B4C in Cm, No. 8, (010) surface plane
functional: DD-RSH-CAM, as a correction to r2SCAN+rVV10
remark: a learned potential puts a cut that couldn't be used 0.47 J/m² lower
EA (DD-RSH-CAM): 2.24 eV
ionisation energy of the most stable surface (DD-RSH-CAM): 6.26 eV

MnNi4 in I4/m, No. 87
functional: revTPSS
remark: the magnetic order is undecided
maximum local magnetic moment: 3.17 μ_B
J_s: 1.27 T
absolute value of the spin polarization at E_F: 64 %
energy by which FM order is favored over the best competing order: 1 meV per magnetic atom
experimental value: Ni0.8Mn0.2 (alloy): ordered moment = 0.98 μB (for Mn, 96 K, in 20 kOe field, neutron diffuse scattering), saturation moment per atom = 0.43 μB (96 K, at elevated temperature, not extrapolated to 0 K, magnetization)

Mn6AlGe in P4/mmm, No. 123
functional: r²SCAN
mass per unit volume: 6.39 g/cc
decomposition energy ΔE_d (compound minus competing phases): 4 meV/atom
cohesive energy (E_coh): 3.52 eV per atom

KSCN in Pbcm
functional: r2SCAN+rVV10
bulk elastic modulus: 22 GPa

Pt2Te in P6_3/mmc, No. 194, point defect N_i
functional: r²SCAN
V(host + one N atom) − V(host): 9.0 Å³
change in total magnetization of the cell upon insertion of one N atom: 0.00 μ_B

(H3O)2HfF6 in P-1, No. 2, spin polarization neglected
functional: r2SCAN+rVV10
mean atomic volume: 10.2 A^3/atom

Ga2Se5 in Cc, No. 9
functional: optB86b-vdW
E_f: -0.39 eV per atom

Sc2Ti in I4/mmm, (001) surface
functional: r²SCAN
surface energy: 1.06 J/m2

PbSnTe2 in P4/mmm, No. 123
functional: r2SCAN+rVV10
calculated band gap E_g: 0.13 eV

tetragonal NaTaO3 in P4/mbm, No. 127, (100) surface plane
functional: band alignment (HSE06, as a correction to r2SCAN+rVV10)
remark: about 0.3 eV less on a face of like energy; a learned potential puts a cut that couldn't be used 0.14 J/m² lower
hole barrier height from Si (HSE06, most stable facet): 2.24 eV

FeCo4Ga in C2/m, No. 12
functional: r²SCAN
bulk elastic modulus: 181 GPa

Mg3Nb4O12F2 in R-3m, No. 166
functional: r²SCAN
bulk elastic modulus: 131 GPa

Ba2NdAlO5 in P21
functional: HSE06
remark: 4f levels left out
calculated min. direct gap: 5.39 eV

Zr3C2N in P-3m1, No. 164, point defect Va_N⁰
functional: r²SCAN
change in net magnetic moment per vacancy: 0.00 μ_B

ZnGa2SiP4 in I-42m, No. 121
functional: r2SCAN+rVV10
E_f: -0.45 eV per atom

zinc-blende MgS, (110) surface plane
functional: the study of adsorption in HSE06+D4 (starting from r2SCAN's structures)
HSE06+D4 adsorption energy of oxygen: 1.53 eV
HSE06+D4 adsorption energy of sulfur: 0.60 eV
HSE06+D4 adsorption energy difference (O minus S): 0.93 eV

Ba2IrO5 in Pnma, No. 62, (001) surface plane
functional: r²SCAN
r2SCAN-calculated chlorine adsorption energy ΔE_Cl: 0.17 eV

Zn2SnSiAs4 in I-4, No. 82
functional: HSE06
calculated min. direct gap: 1.35 eV
mass per unit volume: 5.09 g/cc
decomposition energy ΔE_d (compound minus competing phases): 7 meV/atom

Ca3Pd2Zn2P4 in P-3m1, No. 164
functional: r²SCAN
magnetic moment: 0.00 Bohr magnetons per atom

tetragonal Mn2B in I4/mcm, (110) surface
functional: r²SCAN
surface energy: 2.71 J/m2

InGa2AlO6 in Cm, No. 8
functional: r²SCAN
mass per unit volume: 5.67 g/cc
decomposition energy ΔE_d (compound minus competing phases): 49 meV/atom
cohesive energy (E_coh): 5.13 eV per atom

trirutile-type MgTa2O6
functional: HSE06 (on a learned potential's structures, which DFT didn't relax again where its forces were small, with any size correction from that potential's own relaxations, and in HSE06's lattice)
E_m(V_O) along the lowest-barrier path (HSE06): 0.86 eV

Bi2Mg4O9 in P-3c1, No. 165, (10-10) surface plane
functional: r²SCAN
surface energy: 1.36 J/m2

Ni3Cu in Pm-3m, (221) surface
functional: r²SCAN
surface energy: 2.23 J/m2

TmFe6Sn6 in P6/mmm, No. 191
functional: r²SCAN
remark: 4f moments left out
maximum local magnetic moment: 2.71 μ_B
J_s: 0.00 T
absolute value of the spin polarization at E_F: 0.00 %
energy by which FM order is favored over the best competing order: -8 meV per magnetic atom

SrZn2As2 in P-3m1, No. 164
functional: DD-r2SCANH with spin-orbit coupling
calculated band gap E_g: 1.12 eV

ZrNbTc in I4mm
functional: r²SCAN
E_f: -0.30 eV per atom

Mn6GaSnC2 in P4/mmm, No. 123
functional: r²SCAN
magnetic moment: 0.00 Bohr magnetons per atom

Mg4Ga8Sn4AsN15 in Cm, No. 8
functional: r2SCANh
calculated band gap with SOC: 1.22 eV
mass per unit volume: 5.63 g/cc
decomposition energy ΔE_d (compound minus competing phases): 130 meV/atom

ScMn2Al5 in I4/mmm, No. 139
functional: r²SCAN
bulk elastic modulus: 85 GPa

MgCo6Ge6 in P6/mmm, No. 191
functional: r²SCAN
mass per unit volume: 8.13 g/cc
decomposition energy ΔE_d (compound minus competing phases): 50 meV/atom
cohesive energy (E_coh): 4.18 eV per atom
Fermi-level density of states: 0.33 per eV per atom

LaCu2Al3 in P6/mmm, No. 191
functional: r²SCAN
bulk elastic modulus: 99 GPa